First-principles data

Formula  Space group  Case  Theory  Remark  Result
beta-Ga2O3  C2/m  Ca on Ga's site next to N on O's site, charge +3, spin 1/2, on the O site with 3 Ga at a mean 1.91 Å and the Ga site with 6 O at a mean 2.00 Å, about C1 symmetry, nucleus: Ga with 3 O at 1.78 to 1.79 Å and 1 N at 2.24 Å, 2.24 Å from the atom with the most spin  DFT-HSE06  the isotropic part lacks core polarization  isotropic ⁶⁹Ga hyperfine coupling a -26.5 MHz; axial ⁶⁹Ga hyperfine coupling b (A∥ = a + 2b) 3.20 MHz
α-Al2O3  -  mercury substitutional on aluminum, charge +1, spin 1, about C3 symmetry, nucleus: O with 4 Al at 1.86 to 1.98 Å, 4.74 Å from the atom with the most spin, mean of 3 alike  DFT-HSE06  -  net p spin on the atom (in its PAW sphere) 0.021 electrons
reaction Hf(NH3)CpCl3* → Hf(HCl)(NH2)CpCl2* on Hf/N-terminated HfN(100)  -  -  harmonic transition-state theory on r2SCAN+rVV10//rev-vdW-DF2  the same calculation in rev-vdW-DF2 missed its lab check on barriers; an adsorbate's ring lies on the surface, and has nearly left its metal; the barrier may be far too high, as the path may not begin at the reactant's lowest pose; a reactant or product has no intact minimum; further bonds break past the saddle  log10 of the forward rate constant in s⁻¹ (200 °C) -12.4; log10 of the forward rate constant in s⁻¹ (300 °C) -8.2; log10 of the forward rate constant in s⁻¹ (400 °C) -5.3
Ti2CN  No. 141  tin at an interstitial site, ordered phase of the alloy  DFT-r2SCAN  not checked against measurements; it pushes an atom of N off its site  solution energy (against bulk Sn) 12.79 eV
an N dangling bond (backed by two Ga and one Al) with added F near the interface of Si3N4 on the polar faces of Al0.25Ga0.75N  -  1.1 Å into the Al0.25Ga0.75N from interface 2, the N face, (000-1), of Al0.25Ga0.75N against Si3N4  DFT-HSE06  one site in one model; the passivant doesn't stay bonded at the defect; the defect moves or rebonds away from this site  net spin moment (charge state -1) 1 μB; length of the F atom's shortest bond, to Si (charge state -1) 1.739 Å; intrinsic atomic orbital (IAO) charge of the F atom (charge state -1) -0.52 e; largest Hirshfeld spin of one atom, on N (charge state -1) 0.74 μB
m-HfO2  -  titanium–carbon complex (Ti_{Hf}–C_{O}), charge -1, spin 1/2, on the O site with 4 Hf at a mean 2.20 Å, about C1 symmetry, nucleus: Hf with 6 O at 2.03 to 2.26 Å and 1 C at 2.34 Å, 2.34 Å from the atom with the most spin  r2SCAN on HSE06 geometries  this charge is never the stable one  net spin on the atom (in its Voronoi cell) 0.076 electrons
polar orthorhombic (Pca21) ZrO2 with Al on 6.25% of the cation sites and Cl on 3.12% of the anion sites  -  stress-free, one quasi-random Zr30Al2O62Cl2 cell  DFT-PBEsol  not checked against measurements; uncertain, as one strain is very soft  Hill bulk modulus 176 GPa; Hill shear modulus 88 GPa
Ru(0001), with a quarter layer of O in hcp hollows (2×2)  -  Ti atom (bonded to 4 Br, and to O and 2 Ru of the surface) of intact adsorbed TiBr4, coverage 0.99 per nm²  PBEsol ΔSCF on r2SCAN+rVV10 geometries  its lab check passed, but had no case like this; partly dissociated, with a bond stretched by over 18%; its calibration, in a metal, may not carry over; at best metastable, as a reacted form is lower; a bond of the surface opens; less sure for a transition metal in a compound  core-level Ti 2p3/2 binding energy (from the Fermi level, calibrated to one measured line) 455.18 eV
monoclinic ZrO2  P21/c  Tc on Zr's site, charge 0, spin 3/2, about C1 symmetry, nucleus: Zr with 7 O at 2.06 to 2.29 Å, 3.36 Å from the atom with the most spin  DD-PBE0 on HSE06 geometries  hardly checked against measurements for such a metal; the isotropic part lacks core polarization  axial ⁹¹Zr hyperfine coupling b (A∥ = a + 2b) -0.49 MHz
Si(100)-(2×1):Cl with Cl–Si–Si–Cl dimers  -  Cl atom (in AlCl2; bonded to Al; one of 2 alike) of reacted AlMeCl2 (split into AlCl3 (with Cl from the slab, with no bond to the surface) and CH3 (on Si)), adsorbate coverage of 0.85 per nm²  r2SCAN ΔSCF on r2SCAN+rVV10 geometries  its lab check passed, but had no case like this; other products may be lower  core-level Cl 2p3/2 binding energy (from the vacuum level of the adsorbate-free surface, calibrated to one measured line) 204.94 eV
Ga-site-doped GaAs (F-43m) with 6.9×10²⁰ Tl atoms per cm³ (3.12% of that sublattice)  -  regularly spaced neutral dopants, constrained to the pristine r2SCAN cell, no SO coupling  DFT-r2SCAN  not checked against measurements  energy of the conduction valley at L relative to the band edge (undoped host) 0.409 eV; change on doping in the energy of the conduction valley at L relative to the band edge 0.001 eV
hydroxylated α-cristobalite SiO2(101) (single silanols, 4.9 OH/nm²)  -  band of the Ge-O stretch of OH bonded to Ge (one mode per cell) at the reacting site before the step Ge-O-H* + HfCl4 → Ge-O-HfCl3* + HCl (earlier: GeCl4 binds at O-H and loses Cl as HCl, then H2O replaces the grafted group's Cl with OH, releasing HCl (three times)), 1.6 nm² surface cell  DFT-PBEsol  -  mean length of the stretching bonds 1.764 Å
hexagonal La2O3  P-3m1  Y on La's site next to Y on La's site, charge -1, spin 1/2, about C1 symmetry, nucleus: La with 7 O at 2.31 to 2.74 Å, 3.97 Å from the atom with the most spin  DD-PBE0 on HSE06 geometries  the defect's images may have set the spin's place  net spin on the atom (in its Voronoi cell) 0.006 electrons
I-doped 2H-MoTe2 (P63/mmc) with 2.08% of Te sites substituted (5.4×10²⁰ cm⁻³)  -  bulk layered material, ordered neutral dopants, lattice constants fixed at pristine r2SCAN+rVV10 values, SOC neglected  r2SCAN on r2SCAN+rVV10 geometries  not checked against measurements  energy of the conduction valley at K relative to the band edge (undoped host) 0.139 eV; change on doping in the energy of the conduction valley at K relative to the band edge 0.031 eV; depth of the valence valley at K below the valence band edge (undoped host) 0.071 eV; change on doping in the depth of the valence valley at K below the valence band edge -0.006 eV
gaseous SnCl3(NMe2)  -  name: trichloro(dimethylamido)tin  binary-encounter-Bethe (BEB) theory on G0W0 levels//ωB97X-D3(BJ)  not checked against measurements  total electron-impact ionization cross section at 70 eV 21.7 Å²; total electron-impact ionization cross section at 100 eV 20.8 Å²; total electron-impact ionization cross section at 200 eV 16.1 Å²; total electron-impact ionization cross section at 500 eV 9.23 Å²; total electron-impact ionization cross section at 1000 eV 5.54 Å²
H loss from CHOH* to give COH* and H* on the Si-terminated (210) facet of HfSi (axis convention b < c < a)  -  -  r2SCAN+rVV10//rev-vdW-DF2  the same calculation in rev-vdW-DF2 missed its lab check  activation barrier from the adsorbed reactant 1.25 eV
InGaZnO4 (R3m) with La on 11.1% of the Ga sites (1.4×10²¹ cm⁻³)  -  crystal with Ga and Zn in separate layers, periodic array of neutral dopants, at the undoped r2SCAN lattice, no spin-orbit coupling  TASK on r2SCAN geometries  not checked against measurements  band velocity relative to the undoped band's (corrected for the array's band folding, conduction band, at the level that one electron per dopant would reach) 1; spectral weight kept by the unfolded band (conduction band, at the level that one electron per dopant would reach) 91 %; share of the band on La (conduction band, at the level that one electron per dopant would reach) 1.9 %; share of the band on the replaced atom before doping (conduction band, at the level that one electron per dopant would reach) 2.1 %
reaction 5 MoH2Cp2(g) + 3 SiH4(g) → Mo5Si3(s) + 10 CpH(g) + 6 H2(g)  -  -  rev-vdW-DF2  this method missed its lab check, putting depositions too far uphill  electronic reaction energy -2.61 eV; reaction free energy with each gas at 1 bar (200 °C) -8.14 eV; reaction free energy with each gas at 1 bar (300 °C) -9.33 eV; reaction free energy with each gas at 1 bar (400 °C) -10.50 eV
CH3CH(CH3)OH* → CH3CH(CH2)OH* + H* on Ir(111) at an hfac precoverage of 1.9 nm⁻²  -  1.61 nm² cell, hfac: hexafluoroacetylacetonate  optB88-vdW//rev-vdW-DF2  the same calculation in rev-vdW-DF2 missed its lab check on clean surfaces' barriers  activation barrier from the adsorbed reactant 0.76 eV
gas-phase conversion of SiH3N(CH3)2 to SiH3OCH(CH3)2 via protonolysis by CH3CH(CH3)OH with release of HN(CH3)2  -  -  ωB97M-V//ωB97X-D3(BJ)  -  Eckart tunneling factor at the highest transition state (100 °C) 2.6; Eckart tunneling factor at the highest transition state (200 °C) 1.8; Eckart tunneling factor at the highest transition state (300 °C) 1.5; Eckart tunneling factor at the highest transition state (400 °C) 1.3
amorphous In-Ga-Zn oxide (In:Ga:Zn = 1:4:1)  -  O atom (bonded to 1 In and 2 Ga at 1.87 to 2.15 Å), defect-free, quenched sample 5  r2SCAN with semicore states  such values missed their lab check; a learned potential made the glass  quadrupole coupling C_Q of ¹⁷O 3.25 MHz
polar orthorhombic (Pca21) Hf0.5Zr0.5O2 with Sc on 6.25% of the cation sites and H on 3.12% of the anion sites  -  stress-free, one quasi-random Hf15Zr15Sc2O62H2 cell  DFT-PBEsol  not checked against measurements  lattice constant a 5.231 Å; lattice constant b 5.031 Å; lattice constant c 5.059 Å
Hf0.5Zr0.5O2 (polar orthorhombic, Pca2_1) co-doped with Gd on 6.25% and Si on 3.12% of cation sites, with charge-compensating vacancies on 1.56% of the O sublattice  -  0 GPa, Zr15Hf14Gd2SiO63 quasirandom supercell, single configuration, single domain, 1-axis on the long axis, 3-axis on the polarization vector as defined from cubic fluorite  DFT-PBEsol  not checked against measurements  piezoelectric constant e33 -0.65 C/m²; piezoelectric constant e31 -0.69 C/m²; piezoelectric constant e32 -0.96 C/m²; piezoelectric constant e15 0.06 C/m²; piezoelectric constant e24 0.82 C/m²
BN  F-43m  Pb on B's site, with the pure elements as reservoirs  rev-vdW-DF2 with HSE06 band edges  not converged with the cell's size; not checked against measurements  formation energy with Fermi level in mid gap 14.61 eV; most stable charge with Fermi level in mid gap 1 e